DFT results

Ge2O6Te (P31m, #157) by G0W0 with spin-orbit coupling -> calculated band gap 3.39 eV
PbYIO6 (P-31c) by r²SCAN+rVV10 -> shear modulus 39 GPa, Young's modulus 102 GPa
yttrium monoaluminate (R-3c, #167) by r²SCAN, of the electrons alone, at long wavelengths -> birefringence 0.047, refractive index 1.986; vs experiment: YAlO3 (Pnma): size of the birefringence 0.017 (single crystal, at 589 nm); YAlO3 (orthorhombic, Pnma): refractive index 1.938 (single crystal, at 589 nm, birefringent)
Li-Ni-Sn compound LiNi3Sn2 (Pnnm, #58), (031) surface plane, non-spin-polarized by DFT (r2SCAN) -> work function 4.29 eV
CuGa2O6As (C2/c, #15), (11-1) surface plane by DFT (r2SCAN) -> surface energy 0.66 J/m²
GeSi7O16 (P3_121, #152) by DFT (r2SCAN) -> formation energy -2.86 eV per atom
LiB3N (P2_1/c, #14), (011) surface plane by DFT (r2SCAN) (remark: perhaps lowered by a distortion) -> surface energy 1.71 J/m²
La-Co-Al compound LaCoAl (Pnma, #62), (101) surface plane by DFT (r2SCAN) -> surface energy 0.87 J/m²
AlMn3BiBaO7 (P31c, #159) by hybrid DFT (HSE06) (remark: the magnetic order is undecided) -> magnetic moment 0.00 μB per atom
hafnium iron silicide Hf2Fe3Si (P6_3/mmc, #194) by DFT (r2SCAN) -> largest atomic moment 2.09 μB, magnetisation 0.61 T, size of the spin polarisation at Fermi level 15 %, lead of parallel spins over the best other order 10 meV per magnetic atom
TaHf3Mg5La7O24 (P1, #1), (011) surface plane by DFT (r2SCAN) -> surface energy 1.35 J/m²
LiTlBaMgCrO12AsP (P-3, #147) by DFT (r2SCAN) -> bulk modulus 49 GPa